{"formula": "RbFeMo2O8", "sg": "P-3m1", "case": "(10-10) surface, 9.7 Å film", "xc": "PBEsol+U", "remark": "doubtful: it includes the strain energy of another functional's geometry", "surface formation energy [J/m2]": 1.98}
{"formula": "monoclinic TaWS2Te2", "sg": "Cm, no. 8", "xc": "rev-vdW-DF2", "atomic volume [Å³/atom]": 22.0}
{"formula": "monoclinic AuBiTe4", "sg": "P2/m, no. 10", "xc": "GGA-PBEsol", "min. optical phonon freq. at Γ (imag. as negative) [cm-1]": 33.17}
{"formula": "Hf4PtS8TeSe", "case": "two-dimensional structure", "xc": "GGA-PBEsol", "remark": "doubtful: it includes the strain energy of another functional's geometry", "ΔE_f [eV per atom]": -1.23}
{"formula": "tetragonal Pb2ZrGeO6", "sg": "I4mm, no. 107", "xc": "DFT-LDA", "calculated maximum bandgap in the neighbourhood of the Fermi energy [eV]": 2.451, "calculated occupied-unoccupied gap [eV]": 2.451}
{"formula": "cinnabar cadmium telluride", "sg": "P3_121, no. 152", "case": "(10-10) face, film thickness 9.1 Å", "xc": "PBE+D3", "calculated direct band gap [eV]": 0.728, "experimental value": "bulk CdTe (F-43m): band gap 1.45 eV (bulk)"}
{"formula": "tetragonal WGeSi", "sg": "I4mm, no. 107", "xc": "r2SCAN meta-GGA", "remark": "doubtful: it includes the strain energy of another functional's geometry", "ΔE_f [eV per atom]": -0.06}
{"formula": "rhombohedral ScGaAl2O6", "sg": "R3, no. 146", "case": "In substituting for Ga (InGa), sublattice concentration 1/4", "xc": "MACE-MPA-0 (machine-learned potential)", "ΔE_sub [eV]": 1.03}
{"formula": "hexagonal ordered HfTa1.5Nb0.5N3", "sg": "P-6m2, no. 187", "case": "neutral Nb on the Hf site (NbHf), 48 atoms/cell", "xc": "r2SCAN meta-GGA", "density of electronic states g(E) within roughly 0.4 eV on either side of the Fermi level [states/eV per atom]": 0.263}
{"formula": "HgZn7Se4S4", "sg": "Pm", "xc": "Stillinger-Weber (force field)", "Voigt–Reuss–Hill shear modulus [GPa]": 32.44, "VRH Young's modulus [GPa]": 85.64, "maximum zone-centre vibrational frequency of the computational cell [cm-1]": 440.3, "mixing energy relative to HgZn7S8 and HgZn7Se8 in the Pm structure [meV atom⁻¹]": 7.684}
{"formula": "trigonal GaAlBAs3", "sg": "P3m1, no. 156", "case": "(11-20) face, film thickness 3.8 Å", "xc": "r2SCAN meta-GGA", "CBM depth below vacuum [eV]": 3.81}
{"formula": "orthorhombic MgCoGeO4", "sg": "Imma, no. 74", "xc": "r2SCAN meta-GGA", "maximum local spin moment [μB]": 2.427}
{"formula": "rhombohedral NiCoO2", "sg": "R-3m, no. 166", "case": "Cu substituting for Co (CuCo), sublattice concentration 1/7", "xc": "TPSS", "density of electronic states g(E) within roughly 0.4 eV on either side of the Fermi level [states/eV per atom]": 0.569, "spin polarization near the Fermi level [%]": -12.57, "total magnetization of the cell [μB]": 2.071, "maximum local spin moment [μB]": 0.688}
{"formula": "cubic Ta4GeC3", "sg": "P-43m, no. 215", "case": "neutral Ge vacancy (VGe), 64-atom supercell, referenced to the pure elements", "xc": "PET-OMat-S (machine-learned potential)", "E_f [eV]": 1.56}
{"formula": "orthorhombic ordered In0.75Al0.25As", "sg": "Pmm2, no. 25", "case": "neutral As vacancy (VAs) (next to 1 Al and 3 In), 32 atoms/cell", "xc": "GGA-PBE", "mean outward displacement of first-shell atoms from the defect site [Å]": -0.205, "maximum host-atom displacement [Å]": 0.497}
{"formula": "LaAu3", "case": "(0001) film, about 7 Å thick", "xc": "r2SCAN meta-GGA", "density of electronic states g(E) within roughly 0.2 eV on either side of the Fermi level [states/eV per atom]": 0.285}
{"formula": "cubic CoNi3Si8", "sg": "Pm-3m, no. 221", "case": "neutral Ni vacancy (VNi), 24 atoms/cell", "xc": "PW91", "density of electronic states g(E) within roughly 0.4 eV on either side of the Fermi level [states/eV per atom]": 0.274}
{"formula": "triclinic Al3In2BN6", "sg": "P1, no. 1", "xc": "r2SCAN meta-GGA", "effective mass of electrons [m0]": 0.31}
{"formula": "tetragonal Pb4SnS4Se", "sg": "I4mm, no. 107", "xc": "r2SCAN+rVV10", "effective mass of electrons [m0]": 0.24}
{"formula": "CsLiTeO4", "sg": "I-4", "case": "(100) surface, 6.0 Å film", "xc": "PET-MAD-S 1.6+D3(BJ) (machine-learned potential)", "surface formation energy [J/m2]": 0.34}
{"formula": "orthorhombic ordered InAs0.5Sb0.5", "sg": "Pmn2_1, no. 31", "case": "(100) face, film thickness 9.1 Å", "xc": "MACE-MPA-0 (machine-learned potential)", "surface formation energy [J/m2]": 0.40}
{"formula": "GaAlO3", "sg": "Cc", "case": "(010) surface, 8.4 Å film", "xc": "r2SCAN meta-GGA", "⟨d_NN⟩ [Å]": 1.724, "geometric slab thickness excluding atomic radii [Å]": 7.020, "shortest interatomic contact [Å]": 1.675}
{"formula": "tetragonal MnFeGe4", "sg": "I422, no. 97", "xc": "MACE-MPA-0 (machine-learned potential)", "Voigt–Reuss–Hill shear modulus [GPa]": 47.85, "VRH Young's modulus [GPa]": 121.9, "C11 [GPa]": 170.0, "C12 [GPa]": 43.40, "C13 [GPa]": 53.30, "C33 [GPa]": 168.1}
{"formula": "cubic rubidium selenide", "xc": "GGA-PBE", "unit-cell parameter a [Å]": 8.115, "volumetric mass density [g/cm³]": 3.106, "⟨d_NN⟩ [Å]": 3.514, "mean separation ⟨d⟩ between selenium and its 8 closest neighbors [Å]": 3.514, "experimental value": "a = 8.01 Å (cubic), density 3.22 g/cm³"}